{"compound": "IrRhBi2Ba4O10", "space_group": "P-1, triclinic", "method": "DFT (r2SCAN)", "calculated E_g^dir [eV]": 0.53, "calculated band gap with SOC [eV]": 0.20}
{"compound": "Zr9Be8PbSi8Bi", "space_group": "P3m1", "method": "DFT (r2SCAN)", "signed distance to the hull of all other phases (positive above) [meV atom⁻¹]": 29}
{"compound": "AlSbO4 (aluminium antimonate)", "space_group": "P-42_1m, tetragonal", "system": "(100)-oriented surface", "method": "r2SCAN+rVV10", "γ_surf [J m⁻²]": 1.7}
{"compound": "Ba2ZrTaO6", "space_group": "Fm-3m", "system": "(110) surface", "method": "DFT (r2SCAN)", "γ_surf [J m⁻²]": 1.5}
{"compound": "IrBa2O6", "space_group": "Fm-3m, cubic", "method": "DFT (r2SCAN)", "E_f [eV/atom]": -1.7}
{"compound": "GaBe2CuSe4", "space_group": "I-4, tetragonal", "method": "DFT (r2SCAN)", "E_f [eV/atom]": -0.7}
{"compound": "monoclinic Li2ZrO3", "space_group": "C2/c", "method": "DFT (r2SCAN)", "electron self-trapping energy [eV]": 0.36, "electron polaron level below the CBM [eV]": 1.69, "depth of the small electron polaron state localised on zirconium [eV]": 1.69}
{"compound": "InCdPTe", "space_group": "R3m, rhombohedral", "method": "r2SCAN+rVV10", "E_f [eV/atom]": -0.4}
{"compound": "Ca3TeO6 (tricalcium tellurate)", "space_group": "R3, rhombohedral", "method": "hybrid DFT (HSE06)", "calculated VBM–CBM gap [eV]": 5.3}
{"compound": "KTi4O3N2", "space_group": "R-3m", "method": "r2SCAN+rVV10", "bulk modulus K [GPa]": 199}
{"compound": "Ca3PbO", "space_group": "P63/mmc", "system": "interstitial H", "method": "the study of a defect in HSE06 (with r2SCAN's lattice and size correction)", "formation energy of interstitial H⁺ at the valence band maximum (HSE06, relative to H2 gas) [eV]": 1.29}
{"compound": "Y2CoOs3Si4", "space_group": "C222", "method": "DFT (r2SCAN)", "modulus of rigidity [GPa]": 94, "Young modulus [GPa]": 239}